Compound  Case  Functional  Remark  Result
gaseous AlH3(PMe3)  name: trihydrido(trimethylphosphine)aluminium  ωB97M-V//ωB97X-D3(BJ)  not checked against measurements; the ion is at best metastable  vertical photodetachment energy of the anion (loosely associated fragments) 1.12 eV
monoclinic hafnium(IV) oxide  Se atom occupying an O lattice site, 4e site, 3 Hf + 1 O neighbors, mean distance 2.19 Å  r²SCAN with HSE06 band edges  an unsure finite-size correction; the host's gap may be too narrow  (+4/+6) defect level above the top of the valence band 0.61 eV; (+4/+6) defect level below the bottom of the conduction band 5.07 eV; (+2/+4) defect level above the top of the valence band 1.47 eV; (+2/+4) defect level below the bottom of the conduction band 4.21 eV